Relaxed structures from a DFT study of CH3 adsorbed on Ru(10-15) precovered with 1.8 (EtCp) per nm²

They can include metastable forms and reference structures, such as a clean host or a free molecule. Learned potentials proposed many of the starting structures, and made any amorphous part.

A slab (C22H30Ru100), relaxed in rev-vdW-DF2 with the first 50 atoms held:
152
Lattice="14.2115 0 0 -6.4626 11.9131 0 0 0 25" pbc="T T F"
Ru 7.378 0.919 6
Ru 6.086 3.301 6
Ru 4.793 5.684 6
Ru 3.501 8.067 6
Ru 2.208 10.449 6
Ru 0.273 0.148 6.134
Ru -1.02 2.53 6.134
Ru -2.312 4.913 6.134
Ru -3.605 7.296 6.134
Ru -4.897 9.678 6.134
Ru 4.793 1.058 6.803
Ru 3.501 3.441 6.803
Ru 2.208 5.824 6.803
Ru 0.916 8.206 6.803
Ru -0.377 10.589 6.803
Ru 11.899 0.287 6.937
Ru 10.607 2.67 6.937
Ru 9.314 5.053 6.937
Ru 8.022 7.435 6.937
Ru 6.729 9.818 6.937
Ru 2.208 1.198 7.607
Ru 0.916 3.581 7.607
Ru -0.377 5.963 7.607
Ru -1.669 8.346 7.607
Ru -2.962 10.729 7.607
Ru 9.314 0.427 7.741
Ru 8.022 2.81 7.741
Ru 6.729 5.192 7.741
Ru 5.437 7.575 7.741
Ru 4.144 9.957 7.741
Ru -0.377 1.338 8.411
Ru -1.669 3.72 8.411
Ru -2.962 6.103 8.411
Ru -4.254 8.485 8.411
Ru -5.547 10.868 8.411
Ru 6.729 0.567 8.544
Ru 5.437 2.949 8.544
Ru 4.144 5.332 8.544
Ru 2.852 7.714 8.544
Ru 1.559 10.097 8.544
Ru 11.25 1.477 9.214
Ru 9.957 3.86 9.214
Ru 8.665 6.242 9.214
Ru 7.372 8.625 9.214
Ru 6.08 11.008 9.214
Ru 4.144 0.706 9.348
Ru 2.852 3.089 9.348
Ru 1.559 5.471 9.348
Ru 0.267 7.854 9.348
Ru -1.026 10.237 9.348
Ru 8.674 1.618 10.01
Ru 7.378 4.001 10.01
Ru 6.081 6.381 10.019
Ru 4.792 8.767 10.011
Ru 3.5 11.155 10.011
Ru 1.567 0.851 10.114
Ru 0.273 3.232 10.128
Ru -1.015 5.611 10.119
Ru -2.309 8.004 10.129
Ru -3.6 10.377 10.13
Ru 6.087 1.755 10.788
Ru 4.794 4.133 10.772
Ru 3.499 6.524 10.786
Ru 2.21 8.905 10.786
Ru 0.912 11.291 10.782
Ru 13.179 0.971 10.948
Ru 10.607 5.753 10.93
Ru 8.013 10.513 10.933
Ru 11.881 3.372 10.964
Ru 9.298 8.125 10.957
Ru 3.475 1.889 11.635
Ru 2.151 4.266 11.608
Ru 0.892 6.654 11.641
Ru -0.394 9.044 11.626
Ru -1.692 11.424 11.649
Ru 10.582 1.117 11.726
Ru 9.289 3.5 11.722
Ru 8.004 5.89 11.697
Ru 6.709 8.261 11.702
Ru 5.4 10.64 11.722
Ru 0.876 2.041 12.325
Ru -0.405 4.388 12.337
Ru -1.659 6.804 12.306
Ru -2.993 9.174 12.336
Ru -4.263 11.577 12.312
Ru 7.965 1.222 12.477
Ru 6.709 3.598 12.462
Ru 4.078 8.425 12.463
Ru 2.833 10.78 12.455
Ru 5.423 6.006 12.551
Ru 12.596 2.204 13.094
Ru 10.014 6.931 13.132
Ru 8.71 9.416 13.139
Ru 5.496 1.411 13.221
Ru 4.125 3.761 13.227
Ru 11.277 4.601 13.159
Ru 7.42 11.736 13.153
Ru 2.857 6.192 13.258
Ru 1.577 8.576 13.255
Ru 0.297 10.977 13.285
C 5.894 5.222 14.736
C 5.371 6.556 14.731
H 6.955 4.979 14.829
H -0.716 7.165 14.888
H 5.98 7.45 14.856
H 10.799 0.278 14.961
C 9.918 4.674 15.021
C 9.441 6.061 15.045
H 9.266 3.801 15.057
C 3.941 6.484 15.097
C 7.92 9.517 15.138
C 0.913 9.904 15.051
H 5.712 10.01 15.067
C -5.149 10.402 15.134
C 6.738 10.378 15.072
C -5.669 11.783 15.139
H 12.836 1.873 15.19
C 4.847 4.271 15.154
H 0.11 4.81 15.176
H 1.553 8.967 15.214
C 3.623 5.072 15.253
H 8.412 6.339 15.273
C -3.618 6.899 15.269
C 7.109 11.745 15.296
H 1.411 0.742 15.357
H 3.713 1.673 15.397
C 11.316 4.678 15.362
C -2.459 6.037 15.396
H -0.048 9.688 15.549
H -4.15 10.161 15.497
H 7.897 8.511 15.563
H 1.474 10.677 15.6
H 6.054 2.588 15.685
H 11.897 3.832 15.721
C -1.09 6.54 15.728
H 3.455 7.273 15.677
H -3.626 7.919 15.654
C 12.696 0.941 15.816
H 2.732 4.713 15.767
C 11.213 0.596 15.932
C -0.06 5.466 16.049
C 5.177 3.13 16.094
H 10.637 1.47 16.269
C 4.035 2.143 16.344
H 0.9 5.932 16.311
H -1.191 7.243 16.578
H 4.597 11.699 16.661
H 13.088 1.261 16.802
H 3.158 2.64 16.787
H -0.377 4.839 16.897
H 4.353 1.346 17.031
H 5.507 3.558 17.061

A slab (C22H30Ru100), relaxed in rev-vdW-DF2 with the first 50 atoms held:
152
Lattice="14.2115 0 0 -6.4626 11.9131 0 0 0 25" pbc="T T F"
Ru 7.378 0.919 6
Ru 6.086 3.301 6
Ru 4.793 5.684 6
Ru 3.501 8.067 6
Ru 2.208 10.449 6
Ru 0.273 0.148 6.134
Ru -1.02 2.53 6.134
Ru -2.312 4.913 6.134
Ru -3.605 7.296 6.134
Ru -4.897 9.678 6.134
Ru 4.793 1.058 6.803
Ru 3.501 3.441 6.803
Ru 2.208 5.824 6.803
Ru 0.916 8.206 6.803
Ru -0.377 10.589 6.803
Ru 11.899 0.287 6.937
Ru 10.607 2.67 6.937
Ru 9.314 5.053 6.937
Ru 8.022 7.435 6.937
Ru 6.729 9.818 6.937
Ru 2.208 1.198 7.607
Ru 0.916 3.581 7.607
Ru -0.377 5.963 7.607
Ru -1.669 8.346 7.607
Ru -2.962 10.729 7.607
Ru 9.314 0.427 7.741
Ru 8.022 2.81 7.741
Ru 6.729 5.192 7.741
Ru 5.437 7.575 7.741
Ru 4.144 9.957 7.741
Ru -0.377 1.338 8.411
Ru -1.669 3.72 8.411
Ru -2.962 6.103 8.411
Ru -4.254 8.485 8.411
Ru -5.547 10.868 8.411
Ru 6.729 0.567 8.544
Ru 5.437 2.949 8.544
Ru 4.144 5.332 8.544
Ru 2.852 7.714 8.544
Ru 1.559 10.097 8.544
Ru 11.25 1.477 9.214
Ru 9.957 3.86 9.214
Ru 8.665 6.242 9.214
Ru 7.372 8.625 9.214
Ru 6.08 11.008 9.214
Ru 4.144 0.706 9.348
Ru 2.852 3.089 9.348
Ru 1.559 5.471 9.348
Ru 0.267 7.854 9.348
Ru -1.026 10.237 9.348
Ru 8.668 1.623 10.011
Ru 7.377 4.002 10.027
Ru 6.088 6.384 10.012
Ru 4.792 8.771 10.006
Ru 3.501 11.147 10.009
Ru 1.561 0.852 10.128
Ru 0.278 3.229 10.13
Ru -1.011 5.615 10.118
Ru -2.306 8.006 10.127
Ru -3.603 10.377 10.115
Ru 6.084 1.753 10.769
Ru 4.79 4.141 10.789
Ru 3.496 6.529 10.789
Ru 2.216 8.91 10.789
Ru 0.91 11.291 10.78
Ru 13.17 0.974 10.95
Ru 11.895 3.378 10.923
Ru 10.595 5.733 10.944
Ru 9.298 8.129 10.95
Ru 8.01 10.507 10.941
Ru 3.446 1.879 11.61
Ru 2.184 4.268 11.644
Ru 0.902 6.663 11.648
Ru -0.397 9.054 11.623
Ru -1.697 11.41 11.633
Ru 10.564 1.109 11.722
Ru 9.303 3.506 11.719
Ru 8.009 5.892 11.717
Ru 6.699 8.259 11.719
Ru 5.406 10.652 11.717
Ru 0.877 2.021 12.329
Ru -0.368 4.427 12.327
Ru -1.696 6.829 12.311
Ru -2.992 9.158 12.324
Ru -4.274 11.562 12.314
Ru 7.983 1.197 12.471
Ru 5.382 6.039 12.456
Ru 4.094 8.392 12.478
Ru 2.83 10.784 12.458
Ru 6.703 3.639 12.551
Ru 12.542 2.247 13.119
Ru 10.009 6.972 13.086
Ru 8.721 9.361 13.148
Ru 5.402 1.386 13.225
Ru 11.323 4.608 13.152
Ru 2.881 6.211 13.221
Ru 7.438 11.725 13.151
Ru 4.147 3.83 13.272
Ru 1.583 8.564 13.257
Ru 0.296 10.954 13.281
C 6.648 4.24 14.719
H 5.377 8.792 14.661
H 8.158 2.586 14.836
C 7.112 2.887 14.764
H 7.301 5.108 14.84
C -1.299 4.464 15.043
C 0.861 9.86 15.048
C 11.605 2.541 15.137
C -1.237 2.999 15.111
C 5.215 4.264 15.127
H -0.419 5.109 15.094
H -1.433 7.45 15.059
C -4.919 10.318 15.085
C -5.585 11.636 15.077
C 6.008 2.009 15.155
C 10.748 3.73 15.16
H 10.325 6.704 15.206
H 1.492 8.916 15.22
H 4.317 10.968 15.224
H 1.408 0.651 15.296
C 4.832 2.87 15.289
C -2.644 4.908 15.288
C 8.269 9.323 15.297
H -3.863 10.193 15.323
C 7.221 11.412 15.307
H 9.685 3.711 15.393
H 2.63 5.53 15.403
C 6.997 9.995 15.353
H 11.253 1.559 15.458
H -0.366 2.476 15.509
H 5.025 6.352 15.533
H -0.118 9.637 15.506
C 5.689 9.324 15.595
H 1.407 10.617 15.634
H 12.973 0.232 15.682
H 8.422 8.307 15.662
H 6.167 1.118 15.77
H 3.933 2.547 15.816
C -3.073 6.244 15.842
C 4.735 5.398 16.01
C -1.945 7.254 16.018
C 4.558 10.251 16.028
H 3.649 9.669 16.233
C 3.244 5.425 16.328
H 5.843 8.518 16.336
H -2.339 8.214 16.384
H -1.2 6.89 16.742
H 2.907 4.497 16.815
H 10.629 6.072 16.809
H 4.818 10.814 16.939
H 5.3 5.342 16.963
H 2.996 6.271 16.985

A slab (C22H30Ru100), relaxed in rev-vdW-DF2 with the first 50 atoms held:
152
Lattice="14.2115 0 0 -6.4626 11.9131 0 0 0 25" pbc="T T F"
Ru 7.378 0.919 6
Ru 6.086 3.301 6
Ru 4.793 5.684 6
Ru 3.501 8.067 6
Ru 2.208 10.449 6
Ru 0.273 0.148 6.134
Ru -1.02 2.53 6.134
Ru -2.312 4.913 6.134
Ru -3.605 7.296 6.134
Ru -4.897 9.678 6.134
Ru 4.793 1.058 6.803
Ru 3.501 3.441 6.803
Ru 2.208 5.824 6.803
Ru 0.916 8.206 6.803
Ru -0.377 10.589 6.803
Ru 11.899 0.287 6.937
Ru 10.607 2.67 6.937
Ru 9.314 5.053 6.937
Ru 8.022 7.435 6.937
Ru 6.729 9.818 6.937
Ru 2.208 1.198 7.607
Ru 0.916 3.581 7.607
Ru -0.377 5.963 7.607
Ru -1.669 8.346 7.607
Ru -2.962 10.729 7.607
Ru 9.314 0.427 7.741
Ru 8.022 2.81 7.741
Ru 6.729 5.192 7.741
Ru 5.437 7.575 7.741
Ru 4.144 9.957 7.741
Ru -0.377 1.338 8.411
Ru -1.669 3.72 8.411
Ru -2.962 6.103 8.411
Ru -4.254 8.485 8.411
Ru -5.547 10.868 8.411
Ru 6.729 0.567 8.544
Ru 5.437 2.949 8.544
Ru 4.144 5.332 8.544
Ru 2.852 7.714 8.544
Ru 1.559 10.097 8.544
Ru 11.25 1.477 9.214
Ru 9.957 3.86 9.214
Ru 8.665 6.242 9.214
Ru 7.372 8.625 9.214
Ru 6.08 11.008 9.214
Ru 4.144 0.706 9.348
Ru 2.852 3.089 9.348
Ru 1.559 5.471 9.348
Ru 0.267 7.854 9.348
Ru -1.026 10.237 9.348
Ru 8.672 1.62 10.003
Ru 7.38 4.008 10.012
Ru 6.083 6.384 10.027
Ru 4.792 8.767 10.015
Ru 3.498 11.153 10.008
Ru 1.565 0.854 10.127
Ru 0.275 3.225 10.13
Ru -1.018 5.615 10.116
Ru -2.301 7.997 10.129
Ru -3.597 10.378 10.115
Ru 6.081 1.755 10.786
Ru 4.79 4.148 10.784
Ru 3.49 6.531 10.764
Ru 2.201 8.904 10.785
Ru 0.922 11.3 10.781
Ru 11.886 3.369 10.942
Ru 10.589 5.741 10.945
Ru 8.026 10.511 10.93
Ru 13.174 0.974 10.96
Ru 9.291 8.133 10.956
Ru 3.475 1.88 11.643
Ru 2.162 4.259 11.617
Ru 0.89 6.652 11.638
Ru -0.384 9.026 11.626
Ru -1.689 11.426 11.646
Ru 10.586 1.106 11.712
Ru 9.285 3.497 11.717
Ru 8.011 5.884 11.721
Ru 6.711 8.272 11.714
Ru 5.399 10.64 11.72
Ru 0.88 2.018 12.337
Ru -0.392 4.415 12.316
Ru -1.714 6.799 12.329
Ru -2.973 9.152 12.326
Ru -4.249 11.572 12.307
Ru 2.835 10.79 12.447
Ru 7.977 1.25 12.474
Ru 6.703 3.602 12.456
Ru 5.394 6.012 12.545
Ru 4.064 8.418 12.474
Ru 12.584 2.231 13.149
Ru 10.021 6.969 13.088
Ru 8.717 9.355 13.149
Ru 7.435 11.674 13.132
Ru 5.491 1.415 13.222
Ru 11.301 4.588 13.15
Ru 2.811 6.154 13.25
Ru 0.278 10.961 13.24
Ru 4.171 3.755 13.261
Ru 1.575 8.613 13.28
H 9.201 1.647 14.546
C 5.817 5.739 14.718
H 6.884 5.929 14.848
C 4.811 6.762 14.809
H 3.163 0.132 14.856
H 5.022 7.829 14.919
C 7.496 9.328 15.039
C 1.21 9.852 15.023
C 6.929 10.683 15.041
C -1.131 3.216 15.108
C -1.825 4.519 15.113
C 5.168 4.459 15.078
H 6.91 8.421 15.149
H -2.359 9.717 15.142
H 0.736 10.902 15.135
C 3.537 6.19 15.25
H 5.872 10.881 15.231
C 12.075 2.196 15.28
C 10.787 2.839 15.324
H 8.119 3.76 15.291
C 10.98 4.261 15.304
C 3.77 4.737 15.295
C -6.187 11.598 15.262
H -0.075 3.114 15.362
H -1.328 5.455 15.361
H 0.726 6.572 15.414
C 8.895 9.429 15.358
C -4.97 10.812 15.38
C 9.504 2.113 15.522
H 2.187 10.014 15.504
H 5.706 3.642 15.556
H 10.239 4.983 15.646
H 0.572 9.197 15.643
H 0.209 0.696 15.666
H 12.234 1.186 15.655
H -4.668 8.621 15.692
C -3.63 11.395 15.697
H 3.09 4.06 15.816
C 8.352 2.971 16.025
C -2.54 10.377 16.009
H 7.45 2.352 16.146
H 2.707 7.959 16.118
H 9.683 1.251 16.19
H -1.594 10.888 16.238
C 2.687 6.874 16.301
C 1.242 6.382 16.371
H 2.699 0.179 16.547
H 1.19 5.3 16.57
H -2.808 9.748 16.872
H 8.581 3.446 16.992
H 0.689 6.895 17.173
H 3.175 6.715 17.284
